Computed values

Within r²SCAN, Cs3RhF6 in R-3 is found to have a calculated energy band gap of 2.81 eV. Within OFR2, the Sc-Ag-Al-In compound Sc4Ag4Al3In in Imm2, orthorhombic (remark: doubtful: it includes the strain energy of another functional's geometry) is found to have an excess enthalpy over a mechanical mixture of P-6m2 ScAgIn and P-6m2 ScAgAl of 2.903 meV atom⁻¹. Within GGA-PBEsol, the platinum telluride Pt2Te in P63/mmc, hexagonal is found to have a calculated energy band gap of 0.00 eV. Within Stillinger-Weber (force field), Cd5S2Se3 in R3m, rhombohedral (+0.5% (0001) biaxial strain) is found to have an atomic volume of 26.7 A^3/atom. Within PET-OMat-S+D3(BJ) (machine-learned potential), In2Ga2SSe3 in Pm, monoclinic is found to have a bulk modulus of 30 GPa. the Ta-Ti-Al compound TaTi4Al5 in P4/mmm, tetragonal was studied in r²SCAN, where its density of electronic states g(E) within roughly 0.2 eV on either side of the Fermi level equals 0.716 states/eV per atom. In the lab, unstrained MgTiO3 (R-3) shows a thermal conductivity of 7.53 W/(m K) (commercial dielectric ceramic grade) and a thermal conductivity of 6.7 W/(m K) (ceramic, 298 K, 1.7% porosity). geikielite (magnesium titanium trioxide) (-4.5% [0001] uniaxial strain) was studied in PET-MAD-S 1.6 (machine-learned potential), where its orientation-averaged phonon thermal conductivity at 300 K equals 14.76 W/m·K, its 300 K lattice thermal conductivity (LTC) transverse to the c axis equals 14.97 W/m·K, its c-axis component of the lattice thermal conductivity tensor at 300 K equals 14.35 W/m·K and its isotropic average of the lattice thermal conductivity tensor at 300 K in the absence of isotopic disorder equals 14.94 W/m·K. Within PET-OMAD-S (machine-learned potential), Al5PAs4 in I-4m2, tetragonal is found to have a lowest optical-branch frequency at the BZ center (negative for an imaginary mode) of 69.89 cm^-1, an orientation-averaged phonon thermal conductivity at 300 K of 39.41 W/m·K, a 300 K lattice thermal conductivity (LTC) transverse to the c axis of 45.14 W/m·K and an isotropic average of the lattice thermal conductivity tensor at 300 K in the absence of isotopic disorder of 39.41 W/m·K. the magnesium hafnium nitride MgHf3N4 in Pm-3m, cubic was studied in PET-MAD-S 1.6 (machine-learned potential), where its bulk modulus equals 244 GPa. Within DD-r2SCANH, K4InI3Br2 in C2/m, monoclinic (+2% [010] uniaxial strain) is found to have a calculated energy band gap of 4.70 eV. the mercury hafnium fluoride HgHfF6 in R-3, rhombohedral was studied in LDA, where its calculated energy band gap equals 3.47 eV. InAl2NP2 in I-4m2, tetragonal (under uniaxial strain of -4.5% in the [001] direction, other dimensions fixed) was studied in MACE-MPA-0 (machine-learned potential), where its total energy per atom referenced to zero strain equals 15.06 meV atom⁻¹ and its axial stress under uniaxial loading (tensile positive) equals -6.091 GPa. AlPOTe2Se in P1 was studied in r²SCAN (remark: doubtful), where its average high-frequency dielectric constant equals 6.095 and its mean long-wavelength refractive index equals 2.469. the magnesium lead selenide MgPbSe2 in P-3m1, trigonal was studied in N12-SX, where its average electron effective mass equals 0.26 mₑ. the magnesium mercury zinc telluride MgHg2ZnTe4 in Pmm2, orthorhombic was studied in r2SCAN0, where its atomic volume equals 32.7 A^3/atom. Within GGA-PBEsol, the indium gold antimonide InAu2Sb in Pm, monoclinic is found to have a density of electronic states g(E) within roughly 0.2 eV on either side of the Fermi level of 0.393 states/eV per atom and a mean magnitude of the group velocity on the Fermi surface of 9.046 10⁵ m/s. the zinc antimonide Zn2Sb in P63/mmc, hexagonal was studied in GGA-PBEsol, where its atomic volume equals 19.6 A^3/atom. Within HSE06, KIF2 in P63/mmc (+3% biaxial strain in the (10-10) plane, other dimensions held) is found to have a calculated energy band gap of 3.05 eV. Within GGA-PBEsol, the potassium thallium sulfide KTlS in P3m1, trigonal is found to have a bulk modulus of 18 GPa. Within r2SCAN+D3(BJ), Si3GeTe4I4 in P1, triclinic (-2.25% (010) biaxial strain) is found to have a maximum distance from I to its first-shell neighbors of 2.524 Å and an ε⊥ (normal to the (010) plane) of 0.866 %. BaCdO2 in R-3m was studied in r²SCAN, where its static dielectric constant equals 26.5. Within GGA-PBEsol, ScAgSe2 in P-421m is found to have a calculated smallest direct gap of 0.602 eV. the indium gallium phosphide In4GaP5 in I-4, tetragonal (-1.5% [100] uniaxial strain) was studied in r²SCAN (remark: without LO-TO splitting), where its highest-frequency Γ mode without LO–TO splitting equals 357 cm^-1. Na8Se3S in Pm-3m, cubic was studied in PET-OMAD-S (machine-learned potential), where its bulk modulus equals 26 GPa.